DFT results

Q: What does DFT-HSE06 give for H interstitial near the interface of coherent Si0.75Ge0.25 on Si(001) (6.8 Å into the Si from interface 1, bonded to 2 Si at charge +1, bonded to 1 Si at charge -1) (remark: one site in one model; shallow levels aren't counted)?
A: The lowest-energy charge state with the Fermi level at the Si0.75Ge0.25 valence band edge is 1 e and the lowest-energy charge state with the Fermi level at the Si0.75Ge0.25 CBM is -1 e.

Task: estimate the HISS result for Si dangling bond with mixed Ge/O/Si backbonding near the interface of a HfO2/SiO2 stack on Si0.75Ge0.25(001) pseudomorphic to Si (0.6 Å into the Si0.75Ge0.25 from interface 1, its upper (001) face against SiO2) (remark: one site in one model; shallow levels aren't counted).
Answer: lowest-energy charge state with the Fermi level at the Si0.75Ge0.25 valence band edge 1 e and lowest-energy charge state with the Fermi level at the Si0.75Ge0.25 CBM 0.00 e

Q: What does TASK give for a Ge vacancy near the interface of SiO2 on relaxed Si0.75Ge0.25(001) (distance into Si0.75Ge0.25 from interface 1: 7.9 Å, first coordination shell of 1 Ge and 3 Si) (remark: one site in one model; shallow levels aren't counted)?
A: The lowest-energy charge state with the Fermi level at the Si0.75Ge0.25 valence band edge is 0.00 e and the lowest-energy charge state with the Fermi level at the Si0.75Ge0.25 CBM is -2 e.